{"formula": "Ru7Co", "sg": "Fm-3m", "case": "(001) plane strained biaxially by -0.8%", "xc": "hybrid DFT (HSE06)", "calculated bandgap energy [eV]": 0.00}
{"formula": "CuAl2S3I", "sg": "Cm", "case": "ε_[100] = +4.5%, uniaxial", "xc": "hybrid DFT (HSE06)", "calculated bandgap energy [eV]": 2.68}
{"formula": "La2CuO4", "sg": "I4/mmm", "case": "using the Gd2CuO4 cell parameters", "xc": "hybrid DFT (HSE06)", "calculated bandgap energy [eV]": 0.00}
{"formula": "ZrTaMo6", "sg": "Amm2", "xc": "HSEsol", "calculated bandgap energy [eV]": 0.00}